Within DFT-PBEsol, the (112̄0) surface of SrIrZnSn (R3m) (6.6-Å-thick slab) is found to have a density of states within about 0.2 eV of the Fermi energy of 0.411 states/eV per atom.

P-site Si (Si(P)) in cadmium germanium diphosphide chalcopyrite (1/16 substitution) was studied in PET-OMat-S (machine-learned potential), where its energy of substitution equals 1.11 eV.

Fe₃Co₈Pd₂ (C2/m) was studied in SevenNet-0 (machine-learned potential), where its modulus of rigidity (Hill average) equals 54.91 GPa, its isotropic Young's modulus in the Voigt–Reuss–Hill (VRH) scheme equals 149.8 GPa, its frequency of the highest optical mode at Γ in the computed cell equals 265.9 cm⁻¹, its Poisson's ratio (Hill) equals 0.364, its polycrystalline longitudinal sound velocity equals 5.268 km s⁻¹ and its polycrystalline transverse sound velocity equals 2.435 km s⁻¹.

Within LAK, molybdenum(IV) telluride (P6̄m2) (remark: doubtful) is found to have a harmonic mean of the directional hole effective masses of 1.774 m0.

AgGa₆ (P4/mmm) was studied in DFT-PBEsol, where its density of states within about 0.4 eV of the Fermi energy equals 0.362 states/eV per atom.

The (110) surface of γ-copper monoiodide (12.6-Å-thick slab) was studied in BLYP, where its electron affinity χ equals 2.86 eV. As measured, CuI (F-43m) has an electron affinity of 3 eV.

Nb₉Ni₂Pt₁₆ (Immm) (dopants on nearby sites) was studied in r²SCAN+SOC, where its density of states within about 0.4 eV of the Fermi energy equals 0.574 states/eV per atom.

A 2D slab of Ni₂BiS (Pmma) (2-layer stack) was studied in vdW-DF2, where its work function equals 4.47 eV.

A neutral vacant Ni site (Va(Ni)) (site 2 of 3) in ScNi₇ (P6̄m2) (24 atoms per supercell) was studied in DFT-HSE06, where its density of states within about 0.4 eV of the Fermi energy equals 0.299 states/eV per atom, its DOS spin polarization near E_F equals -26.54 %, its total magnetization of the cell equals 12.35 μ_B and its maximum site-projected spin moment equals 0.982 μ_B.

Within DFT-PBEsol, the (100) surface of Rh3Al (I4/mmm) (5.7 Å film) is found to have a work function of 4.98 eV.

Within PET-OMat-S (machine-learned potential), the (110) surface of W8Cr (I4/mmm) (13.2 Å film) is found to have a surface energy σ of 3.15 J/m^2.

Within DFT (LDA), a sheet of GaSnTe (R-3m) (2 layers) is found to have a cleavage energy E_cl of 0.20 J/m^2.

Within HISS, Zn-site Li (Li(Zn)) (4-fold site) in Zn₂VO₄ (Imma) (1/8 substitution) is found to have a theoretical HOMO-LUMO gap of 1.496 eV, a total magnetization of the cell of 3 μ_B and a maximum site-projected spin moment of 0.827 μ_B.

S substituting for Cl (site 2 of 2) in RbCl (R3m) (25% S) was studied in CAM-B3LYP, where its theoretical widest DOS gap near the Fermi level E_F equals 2.797 eV, its theoretical HOMO-LUMO gap equals 0.000 eV and its total magnetization of the cell equals 1 μ_B. Experimentally, undoped RbCl (Fm-3m) has a band gap of 8.3 eV.

potassium cyanide (Cc) was studied in DFT-HSE06, where its theoretical electronic band gap equals 7.08 eV.

Mg₃Y₄Bi (R3̄m) was studied in r²SCAN+SOC, where its density of states within about 0.2 eV of the Fermi energy equals 0.706 states/eV per atom.